Simulation summary

Task: estimate the HSE06 result for a 2D form of orthorhombic CrSeI in Pmmn (1 layer).
Answer: ionization potential 6.1 eV

Task: estimate the r²SCAN+D3(BJ) result for a 2D form of monoclinic Hf₂ZrTiSe₈ in C2/m (1 layer).
Answer: ionization potential 5.8 eV

Q: What does HSEsol give for the (100) surface of Mg3SnSe4 in I-42m (15.4 Å film)?
A: The ionization potential is 5.7 eV.

Task: estimate the PBEsol result for the (010) surface of Hg2Zn2S3Se in Cm (10.0 Å film).
Answer: ionization potential 5.7 eV

Task: estimate the SCAN+rVV10 result for the (110) tetragonal RbScO₂ surface in I-42d (10.5 Å film).
Answer: ionization potential 4.5 eV

Q: What does HISS give for the (110) surface of SrHN in Cmcm (12.0 Å film)?
A: The ionization potential is 3.8 eV.

Q: What does r²SCAN+D4 give for a (11-20)-oriented film of In₄P₃As (about 10 Å thick ({110} on the underlying cubic axes), with N for the outermost As)?
A: The ionization potential is 5.2 eV.

Task: estimate the rev-vdW-DF2 result for a 2D form of CdI2-type HfSe₂ (4 layers).
Answer: ionization potential 5.7 eV

Task: estimate the LDA result for a sheet of InGeS3.
Answer: ionization potential 6.4 eV

Task: estimate the HSE06 result for a neutral tungsten antisite on the tellurium site in a sheet of WSTe (48-atom cell) (remark: doubtful).
Answer: ionization potential 5.5 eV

Q: What does mTASK give for the (001) monoclinic Ag₂SO₃ surface in P2₁/c (9.4 Å film)?
A: The ionization potential is 5.6 eV.

Q: What does PBEsol give for the (010) monoclinic ScBi₂AlO₆ surface in P2₁/c (8.4 Å film)?
A: The ionization potential is 5.5 eV.

Task: estimate the HSE03 result for the (11-20) trigonal Si₅C₃ surface in P3m1 (6.3 Å film).
Answer: ionization potential 4.8 eV

Q: What does WC give for the (110) orthorhombic NaO surface in Cmce (10.7 Å film)?
A: The ionization potential is 3.1 eV.

Task: estimate the PBEsol result for the (110) double perovskite NaBa₂O₆I surface (11.7 Å film).
Answer: ionization potential 5.7 eV

Task: estimate the r2SCAN result for a 2D form of MgCd₂Cl₆.
Answer: ionization potential 8.3 eV